DFT results

Compound; Case; Theory; Remark; Mean Ga 2p core-level binding-energy shift over 4 Ga sites (relative to the Ga mean in the defect-free film) [eV]; Minimum Ga 2p core-level binding-energy shift over 4 Ga sites (relative to the Ga mean in the defect-free film) [eV]; Highest gallium 2p binding-energy shift among the 4 sites occupied by gallium, with that element's mean in the defect-free film taken as zero [eV]
amorphous InGaZnO4 (cooled at 270 K/ps); "metal with a share of the trapped electrons at an O vacancy holding one H (charge -1; with two electrons trapped on metals)"; HSE06 ΔSCF on r²SCAN geometries; "not checked against measurements; a learned potential made the glass; without the cell's charged background, about 0.2 eV higher per unit of positive charge; most sites may ionize in a larger cell; some sites include a lasting rearrangement of the glass; most sites are probably less stable than at charge +1"; -0.82; -1.07; -0.67